* Hf4Rh5Ir (space group Cmmm), (110) surface: r²SCAN γ$_{surf}$ 2.0 J m-2
* CuSbSe (100) (space group Pmn2$_{1}$): r²SCAN (remark: perhaps lowered by a distortion) γ$_{surf}$ 0.4 J m-2
* MoYB$_{4}$ (211) (space group Pbam): r²SCAN γ$_{surf}$ 2.5 J m-2
* SnPt$_{2}$Y (10$\bar{1}$3) (space group P6$_{3}$/mmc): r²SCAN γ$_{surf}$ 1.3 J m-2
* CBTS (11$\bar{2}$0) (space group P3$_{1}$21): r2SCAN+rVV10 (remark: may be polar) γ$_{surf}$ 0.7 J m-2
* MgAg6Zn6 (space group Immm), (010) surface: r²SCAN γ$_{surf}$ 1.0 J m-2
* MoSr$_{16}$Si$_{7}$O$_{32}$ (101) (space group P1): PBEsol γ$_{surf}$ 0.8 J m-2
* SnCu$_{2}$Lu$_{2}$ (101) (space group P4/mbm): r²SCAN γ$_{surf}$ 1.4 J m-2